Computed values

crystal & space group & system & functional & remark & result \\
\hline
ilmenite-type zinc metagermanate & - & - & HSE06 & doubtful: it includes the strain energy of another functional's geometry & formation energy -1.7 eV per atom \\
NaTaF6 & P42/mcm & - & PBEsol & without LO-TO splitting & highest zone-center phonon frequency 677 cm⁻¹ \\
Ti$_{3}$CO$_{8}$ & #1 & - & HISS & - & mean electron effective mass 2.93 electron masses \\
B27 titanium monosilicide & - & +0.8% biaxial strain in the (100) plane & PBEsol & without LO-TO splitting & highest zone-center phonon frequency 456 cm⁻¹ \\
NbNi$_{2}$Cu & #139 & - & PBEsol & - & bulk modulus 216 GPa \\
MgSn2Bi2 & Cmc21 & - & r²SCAN & doubtful & density of states within about 0.4 eV of the Fermi level 0.409 states/eV per atom \\
macedonite (lead(II) titanate) & - & +2% uniaxial strain along [100], other dimensions held & r²SCAN & - & mean distance to the nearest neighbour 1.985 Å; longest distance from O to its first shell of neighbours 2.009 Å \\
ordered Sr$_{5}$Mg$_{0.5}$Cd$_{0.5}$ & #139 & - & MACE-MPA-0 (machine-learned potential) & - & volume 48 Å³ per atom \\
Hg$_{4}$ZnSe$_{2}$Te$_{3}$ & #160 & -2% biaxial strain in the (11-20) plane & PET-OMat-S+D3(BJ) (machine-learned potential) & without LO-TO splitting & highest zone-center phonon frequency 183 cm⁻¹ \\
CuPbAsO4 & P-1 & -0.75% biaxial strain in the (001) plane & PET-OMat-S (machine-learned potential) & - & volume 17 Å³ per atom \\
WMoN & #12 & - & PBEsol & - & electron-phonon coupling constant λ 0.652; electrons' mean free path at 300 K 3.514 nm \\
BaGa$_{2}$Te$_{4}$ & #66 & - & HSE06 & - & formation energy -0.9 eV per atom \\